CsSe4S5 in P-1
functional: r²SCAN+rVV10
volumetric mass density: 3.33 g/cm3
energy relative to the most stable decomposition products: 66 meV/atom
cohesive energy Ec: 2.91 eV/atom

KNaUSiO6 in P42/m
functional: r²SCAN
volumetric mass density: 4.89 g/cm3
energy relative to the most stable decomposition products: 9 meV/atom
cohesive energy Ec: 5.82 eV/atom